Within r2SCAN meta-GGA, Zr_Ti in TiV5W2 (I4/mmm) (on 1 of 4 sublattice sites) is found to have an a-axis length of 6.143 Å, a lattice parameter c of 6.117 Å, an average of the 8 shortest interatomic distances from the doping site of 2.699 Å and a volume change per atom of 0.961 %.

Within DFT (PBEsol), v_In (q = 0) (site 1 of 4) in As6Ga3In4P (P1) (supercell of 28 atoms) (remark: doubtful) is found to have a net spin magnetic moment per cell of 0.312 μB and a largest on-site spin moment of 0.063 μB.